Simulation summary

PBEsol run on otherwise H-covered Si(001)-2×1, band of the wag of SiH2 bonded to Cl and Si (one mode per cell) at the reacting site after the step SiH2Cl2(g) → SiH2Cl* + Cl* (at the two atoms of one dimer (bare Si and bare Si)), 2.4 nm² cell (remark: the product may have lower forms) finished: harmonic wavenumber = 754 cm-1
RPBE at r2SCAN's lattice run on α-quartz silicon dioxide [P3221, no. 154], C_Si–N_O, charge 0, C1 symmetry, local vibrational mode: the 2nd highest of 4, mainly a stretch of O-C, in a phonon gap (remark: its lab check passed, but had no case like this) finished: harmonic wavenumber = 919 cm-1
r2SCAN+rVV10 run on clean Si0.75Ge0.25(001)-2×1, band of the twist of SiH2 bonded to two Si (mixed with the wag of SiH2 bonded to two Si; one mode per cell) at the reacting site after the step Si2H6(g) → Si2H5* + H* (at the two atoms of one dimer (bare Si and bare Si)), computational cell 2.4 nm² in area (remark: the product may have lower forms) finished: harmonic wavenumber = 656 cm-1
ωB97X-D3(BJ) run on gaseous Te(SH)⁻, singlet, anion of: (sulfanyl)tellurium finished: harmonic wavenumber (mode 1 of 3 in ascending order) = 344 cm-1, harmonic wavenumber (mode 2 of 3 in ascending order) = 728 cm-1, harmonic wavenumber (mode 3 of 3 in ascending order) = 2732 cm-1
ωB97X-D3(BJ) run on gaseous Si(OH), name: hydroxosilicon finished: harmonic wavenumber (mode 1 of 3 in ascending order) = 768 cm-1, harmonic wavenumber (mode 2 of 3 in ascending order) = 887 cm-1, harmonic wavenumber (mode 3 of 3 in ascending order) = 3866 cm-1
HSE06 at r2SCAN's lattice run on monoclinic gallia, Li_Ga–N_O, charge 0, at a 6-fold site of Ga and a 3-fold site of O, C1 symmetry, local vibrational mode: the only one, mainly a stretch of O-N (remark: its lab check passed, but had no case like this) finished: harmonic wavenumber = 1157 cm-1
r2SCAN+rVV10 run on OH-covered monoclinic HfO2(-111) (2.3 terminal OH nm⁻², 2.3 bridging OH nm⁻²), band of the Mo-Cl stretch of Cl bonded to Mo (mixed with the skeletal bend at Hf bonded to seven O; 2 modes per cell) at the reacting site after the step O-H* + MoO2Cl2 → O-MoO2Cl* + HCl, computational cell 1.3 nm² in area (remark: such values missed their lab check in r2SCAN+rVV10; the product may have lower forms; less sure, as it couples to atoms that were held) finished: harmonic wavenumber (intensity-weighted mean) = 418 cm-1, harmonic wavenumber with D in place of H = 415 cm-1
r2SCAN run on 4H-silicon carbide [P63mc, no. 186], H_i–O_i, 4H polytype, charge +1, Cs symmetry, local vibrational mode: the 2nd highest of 7, a bend or wag of H across its bond to C finished: harmonic wavenumber = 1539 cm-1, harmonic wavenumber (¹⁸O in place of ¹⁶O at the defect's O) = 1535 cm-1, harmonic wavenumber (¹³C in place of ¹²C at a C 1.09 Å from the defect's H) = 1537 cm-1
HSE06 at r2SCAN's lattice run on α-Al2O3 [R-3c], N on O's site next to a vacancy of Al, charge +4, C1 symmetry, local vibrational mode: the 2nd highest of 3, mainly a stretch of O-N (remark: its lab check passed, but had no case like this) finished: harmonic wavenumber = 1365 cm-1
r2SCAN run on IGZO (InGaZnO4) [P2/m, no. 10], N_O–N_O, Ga and Zn ordered in rows, charge +1, Ci but nearly C2h symmetry, local vibrational mode: the 2nd highest of 3 found about its light atoms (remark: its lab check passed, but had no case like this; the defect has a further local mode, which wasn't calculated) finished: harmonic wavenumber = 764 cm-1, harmonic wavenumber (¹⁵N in place of ¹⁴N at both of the defect's N) = 750 cm-1
rev-vdW-DF2 run on β-Si3N4(0001) with surface densities of 6.0 nm⁻² for NH2 and 6.0 nm⁻² for NH, band of the O-C stretch of CH3 bonded to O (3 modes per cell) at the reacting site after the step N-H* + Hf(OMe)4 → N-Hf(OMe)3* + MeOH, computational cell 1.5 nm² in area (remark: such values missed their lab check in r2SCAN+rVV10; the product may have lower forms) finished: harmonic wavenumber (intensity-weighted mean) = 1089 cm-1
PBEsol run on diamond-cubic germanium [Fd-3m, no. 227], Ga_Ge–P_Ge, at the measured lattice, charge 0, C3v symmetry, local vibrational mode: the 2nd highest of 2 finished: harmonic wavenumber (64-site cell, one k-point) = 336 cm-1